Simulation summary

the transition state of the gas-phase ligand exchange Ti(CH3)2Cp2 + SiH2Cl2 → Ti(CH3)Cp2Cl + SiH2ClCH3 (singlet path) was studied in ωB97X-D3(BJ), where its Si-C distance (forming bond) equals 1.90 Å and its Si-C Mayer bond order (forming bond) equals 0.99.